Computed values

Pd6AuZn2 (Fmmm), (010) surface, 10.9 Å film; r2SCAN; avg. NN distance rNN: 2.635 angstrom; film thickness t from the outermost nuclear positions: 8.904 angstrom; minimum distance between any two atoms: 2.602 angstrom
Ti2RuAl3 (P6_3/mmc), neutral H_{i}, 36-atom cell, from the pure elements; rev-vdW-DF2 (remark: doubtful: it includes the strain energy of another functional's geometry); formation energy: -0.15 eV
(11-20)-oriented PtPdNi2 surface (R-3m), 8.0 Å film; GAM; DOS within ~0.2 eV of EF: 1.669 states/eV per atom; spin polarization around the Fermi energy: -78.47 %; maximum local spin moment: 0.919 μ_B
Ag2HgGeSe2Te2 (Fmm2), (110) surface, 12.3 Å film; PET-OMAD-S (machine-learned potential) (remark: doubtful: the cells may differ in a second way, such as a distortion that only some of them made, so their differences needn't come from the stated change); surface energy γ: 0.34 J/m²